Computed values

Compound & Symmetry & System & Method & Remark & Solute-vacancy binding energy (positive if they attract) [eV] \\
\hline
ZrN & Fm$\bar{3}$m & vacancy-assisted indium migration, replacing nitrogen, with a nitrogen-site vacancy as its partner & optB86b-vdW on r²SCAN geometries & not checked against measurements & 0.18 \\
HfC & Fm$\bar{3}$m & vacancy-assisted niobium migration, replacing hafnium, with a hafnium-site vacancy as its partner & PBEsol on r²SCAN geometries & not checked against measurements & 0.23 \\